{"compound": "single copper adatom on a pseudomorphic zinc monolayer on copper (111)", "method": "RPBE", "remark": "the same calculation in r2SCAN+rVV10 missed its lab check on metal adatoms; the added element's arrangement is assumed", "adatom adsorption energy E_ads (gas-phase atom as zero, negative if bound) [eV]": -1.970}
{"compound": "single adatom of Ru on Mo(110) with one quarter of its top-layer sites taken by Ni", "method": "RPBE", "remark": "the same calculation in r2SCAN+rVV10 missed its lab check on metal adatoms; the added element's arrangement is assumed", "adatom adsorption energy E_ads (gas-phase atom as zero, negative if bound) [eV]": -5.642}